Crystal & System & Theory & Remark & Adsorption energy difference from the bare surface (positive if weaker) [eV] \\
\hline
CH$_3$ adsorbed on the (111) surface of Ir precovered with 2.5 Me-amd per nm² & 1.61 nm² cell, Me-amd: N,N'-dimethylacetamidinate & RPBE//rev-vdW-DF2 & the same calculation in rev-vdW-DF2 missed its lab check on clean surfaces; the clean surface's cell may differ in width & 0.26 \\